DFT results

Task: estimate the DFT-PBE result for α-AlPO₄ (+1.2% shear strain between [1-100] and [11-20]).
Answer: mean nearest-neighbour distance 1.574 Å, shortest bond length from P to its first coordination sphere 1.538 Å and maximum distance from P to its first-shell neighbors 1.540 Å